crystal; symmetry; case; functional; result
TaIrSi; Pnma; Pb substituting for Ir, 1 in 8; r²SCAN; electronic density of states near the Fermi level (within about 0.4 eV) 0.401 states/eV per atom
intermetallic HfRhCoIn; I-4m2, No. 119; Fe on the Co site (FeCo), substitution level 1/8; r²SCAN; "electronic density of states near the Fermi level (within about 0.4 eV) 0.351 states/eV per atom; M_tot per cell 0.051 μB; max. atomic spin moment ms 2.059 μB; spin polarization near the Fermi level -11.47 %"
Mg3CuAl3Ge2; P-62m; -; HSE; electronic density of states near the Fermi level (within about 0.4 eV) 0.232 states/eV per atom
intermetallic Mg6AuZn; C2/m, No. 12; Cd on the Au site (CdAu), substitution level 1/4; GGA-PBEsol; electronic density of states near the Fermi level (within about 0.4 eV) 0.356 states/eV per atom